First-principles data

Crystal; Symmetry; System; Functional; Remark; Result
Si₂₈B₆P₄O₇₅ model of BPSG with three B and two P for every 14 Si; -; reaction Si-O + H2 → Si-H + H-O of one molecule with one Si-O bond, at one 1.6 Å bond picked for a low transition state, with the attacked Si bonded to 4 O, and the leaving O to 2 Si at an angle of 149° to the bond; r2SCAN on r2SCAN+rVV10 geometries; "barely checked against measurements; the glass is a bond-switching model; other bonds change too; probably about 0.2 eV too low, to judge by coupled cluster on molecules; a higher saddle may lie on the way"; "TS energy (relative to the isolated molecule and bare glass) 1.76 eV; ETS − E(lowest state of the molecule beside the bond) 1.55 eV"
sinoite (N₂OSi₂); -; Ir substituting for Si (Ir_Si); DFT (r2SCAN); this charge state isn't settled; "shortest Ir–N bond length, q = -1 2.01 Å; distance of the Ir atom from the lattice site, charge -1 0.44 Å"
ZnInGaO4; R3m; Li on Ga's site, ordered model, charge -2, no free-carrier scattering, 1e20 defects/cm³, averaged over directions; r2SCAN + T-matrix and Boltzmann transport; "this method missed its lab check on dopants that give free carriers; the defect's scattering is probably a little low; the real, disordered material conducts heat much less well"; "lattice contribution to the thermal conductivity at 200 K 34.0 W/m-K; lattice contribution to the thermal conductivity at 400 K 15.3 W/m-K; lattice contribution to the thermal conductivity at 600 K 9.97 W/m-K"
Mo(CH3NCH2)(N(CH3)2)3 adsorbed on Si-terminated tetragonal MoSi2(112); -; -; rev-vdW-DF2; this method missed its lab check; formation energy relative to Mo(s), CH₄(g), NH₃(g) and H₂(g) 6.28 eV